Calculated properties

Q: What does r2SCAN on HSE06 geometries give for Cl on O's site next to Si on Zr's site in monoclinic ZrO2 [P21/c] (charge 0, spin 1/2, on the O site with 3 Zr at a mean 2.09 Å, about C1 symmetry, nucleus: Zr with 6 O at 2.11 to 2.30 Å and 1 Cl at 2.54 Å, with the most spin) (remark: hardly checked against measurements for such a metal; this charge is never the stable one; the orbital term is left out, and may be large; the isotropic part lacks core polarization; in a test radical the isotropic part was over 25% off the all-electron value)?
A: The anisotropic component (A∥ − A_iso)/2 of the ⁹¹Zr hyperfine tensor is -8.70 MHz.